With r²SCAN-L, we obtain for Cu2 Ga1 Mn1 in #225 (starting from the Fm-3m structure) a D(E) averaged from about 0.2 eV below to about 0.2 eV above E_F of 0.318 states/eV per atom, an average v_F of 7.875 10⁵ m/s, a spin polarization near E_F of -2.97 % and a maximum spin magnetic moment on a single atom of 3.674 Bohr magnetons.
With SCAN, we obtain for Pt1 Rh1 Si2 Sr2 in #115 (constrained to the Sr2RhCoSi2 lattice) a D(E) averaged from about 0.2 eV below to about 0.2 eV above E_F of 0.321 states/eV per atom.
With AM05, we obtain for Co1 F6 Rb2 in #225 (uniaxially strained by -3.6% along [001]) a D(E) averaged from about 0.2 eV below to about 0.2 eV above E_F of 0.897 states/eV per atom, a spin polarization near E_F of -100 % and a maximum spin magnetic moment on a single atom of 0.818 Bohr magnetons.
Calculations on ordered SrSn0.75Si0.25 in #25 (constrained to the Sr4Ga3Si lattice) with optPBE-vdW yield a D(E) averaged from about 0.2 eV below to about 0.2 eV above E_F of 0.459 states/eV per atom.
Calculations on Al4 Cu2 Rh1 in #65 ((001)-plane biaxial strain: +2%, cell clamped out of plane) with DFT-PBEsol yield a D(E) averaged from about 0.2 eV below to about 0.2 eV above E_F of 0.249 states/eV per atom and an average in-plane stress (σ_xx + σ_yy)/2 (tensile > 0) of 6.125 GPa.
With DFT (r2SCAN), we obtain for Co1 Nb2 Ru3 in #166 (constrained to the Nb2Fe3Co lattice) a D(E) averaged from about 0.2 eV below to about 0.2 eV above E_F of 1.053 states/eV per atom.
Calculations on Zr2WGe2 in P4/mbm with DFT (r2SCAN) yield a D(E) averaged from about 0.2 eV below to about 0.2 eV above E_F of 0.274 states/eV per atom.
Calculations on L12 Fe3Ga (uniaxially strained by +0.75% along [111]) with optPBE-vdW yield a D(E) averaged from about 0.2 eV below to about 0.2 eV above E_F of 0.520 states/eV per atom, an average v_F of 2.749 10⁵ m/s, a spin polarization near E_F of -32.99 %, a maximum spin magnetic moment on a single atom of 2.360 Bohr magnetons, an E_strained − E_unstrained of 0.515 meV/atom and a σ_uniaxial (tensile > 0) of 2.038 GPa. When unstrained Fe3Ga (Fm-3m) is measured, the ordered moment is 2.18 μB (for Fe, 298 K, site D).
With DFT (r2SCAN), we obtain for Cd3 In4 in #166 (at 3 gigapascals) (remark: doubtful) a D(E) averaged from about 0.2 eV below to about 0.2 eV above E_F of 0.390 states/eV per atom.
With DFT (r2SCAN), we obtain for Ir4 Sc3 Zn1 in #166 a D(E) averaged from about 0.2 eV below to about 0.2 eV above E_F of 0.353 states/eV per atom.
Calculations on In2 Ir2 Mg1 Ni1 Ti3 in #38 with rVV10 yield a D(E) averaged from about 0.2 eV below to about 0.2 eV above E_F of 0.535 states/eV per atom.
Calculations on SrCuF6 in C2/m (on the lattice of CaCuF6) with MS-PBEl yield a D(E) averaged from about 0.2 eV below to about 0.2 eV above E_F of 0.495 states/eV per atom.
Calculations on Ba2 O6 Sn1 Ta1 in #123 with DFT (r2SCAN) yield a D(E) averaged from about 0.2 eV below to about 0.2 eV above E_F of 0.099 states/eV per atom, a Voigt–Reuss–Hill shear modulus of 83.54 GPa, an aggregate Young's modulus Y (VRH) of 206.6 GPa, an elastic modulus C11 of 297.4 GPa, an elastic modulus C12 of 86.70 GPa and an elastic modulus C13 of 62.54 GPa.
Calculations on Al1 Ga2 La1 Ni4 in #166 with HISS yield a D(E) averaged from about 0.2 eV below to about 0.2 eV above E_F of 0.462 states/eV per atom.
With r²SCAN+D3(BJ), we obtain for In2GaTe2S in P4mm a D(E) averaged from about 0.2 eV below to about 0.2 eV above E_F of 0.351 states/eV per atom.
With DFT-PBEsol, we obtain for Ag1 Cu4 Pd1 in #216 (constrained to the PdCu4In lattice) a D(E) averaged from about 0.2 eV below to about 0.2 eV above E_F of 0.414 states/eV per atom.
With DFT (r2SCAN), we obtain for N1 Pb1 Sc1 Ti1 in #164 (constrained to the ScTiSnN lattice) a D(E) averaged from about 0.2 eV below to about 0.2 eV above E_F of 0.433 states/eV per atom, a Voigt–Reuss–Hill shear modulus of 82.56 GPa, an aggregate Young's modulus Y (VRH) of 208.0 GPa, an elastic modulus C11 of 271.3 GPa, an elastic modulus C12 of 103.5 GPa and an elastic modulus C13 of 72.44 GPa.
Calculations on Ir1 Rh1 Sn4 in #123 with DFT-PBEsol yield a D(E) averaged from about 0.2 eV below to about 0.2 eV above E_F of 0.400 states/eV per atom.
Calculations on ordered LiGa1.5Al0.5In in #71 (constrained to the Zn2Ga3AlIn2 lattice) with hybrid DFT (HSE06) yield a D(E) averaged from about 0.2 eV below to about 0.2 eV above E_F of 0.326 states/eV per atom.
Calculations on Os2 Pu1 Si2 in #139 with mBEEF yield a D(E) averaged from about 0.2 eV below to about 0.2 eV above E_F of 1.373 states/eV per atom, a spin polarization near E_F of 57.82 % and a maximum spin magnetic moment on a single atom of 5.151 Bohr magnetons.
Calculations on Cl6 Cu2 Rh1 in #148 with r²SCAN+D3(BJ) yield a D(E) averaged from about 0.2 eV below to about 0.2 eV above E_F of 0.855 states/eV per atom, a spin polarization near E_F of -85.82 % and a maximum spin magnetic moment on a single atom of 0.261 Bohr magnetons.
Calculations on MoPd3Rh5 in Imm2 with HSEsol yield a D(E) averaged from about 0.2 eV below to about 0.2 eV above E_F of 0.674 states/eV per atom.
Calculations on LiYbAg2Sb2 in P-3m1 (+3% biaxial strain in the (0001) plane, other dimensions held) with v2-sregTM yield a D(E) averaged from about 0.2 eV below to about 0.2 eV above E_F of 0.112 states/eV per atom.
With MS-B86bl, we obtain for Rh1 Zr3 in #223 (constrained to the Nb3Rh lattice) a D(E) averaged from about 0.2 eV below to about 0.2 eV above E_F of 0.984 states/eV per atom.
Calculations on Al4 Cu3 Ge1 La2 in #115 with hybrid DFT (HSE06) yield a D(E) averaged from about 0.2 eV below to about 0.2 eV above E_F of 0.316 states/eV per atom.
Calculations on Pt5Cu in P-62m with optB88-vdW yield a D(E) averaged from about 0.2 eV below to about 0.2 eV above E_F of 1.690 states/eV per atom.
With DFT (LDA), we obtain for Ir6 Sc1 V1 in #123 ([100], [001] shear strain component = +1.5%) a D(E) averaged from about 0.2 eV below to about 0.2 eV above E_F of 0.782 states/eV per atom.
With SCAN, we obtain for delafossite PdCoO2 in R-3m (+3.6% shear strain between [1-100] and [0001]) a D(E) averaged from about 0.2 eV below to about 0.2 eV above E_F of 0.120 states/eV per atom.
Calculations on MoPtAu in Cmmm (on the lattice of MoPdPt) with BEEF-vdW yield a D(E) averaged from about 0.2 eV below to about 0.2 eV above E_F of 0.704 states/eV per atom.
Calculations on Al8 Ta1 in #139 with MS-PBEl yield a D(E) averaged from about 0.2 eV below to about 0.2 eV above E_F of 0.564 states/eV per atom.
With HSE12, we obtain for Hg2 Po1 Te1 in #123 (uniaxially strained by +1% along [110]) a D(E) averaged from about 0.2 eV below to about 0.2 eV above E_F of 0.440 states/eV per atom, an average v_F of 8.102 10⁵ m/s, an E_strained − E_unstrained of 0.685 meV/atom and a σ_uniaxial (tensile > 0) of 0.823 GPa.
With HISS+SOC, we obtain for NiPtSi2 in Pmn21 a D(E) averaged from about 0.2 eV below to about 0.2 eV above E_F of 0.218 states/eV per atom.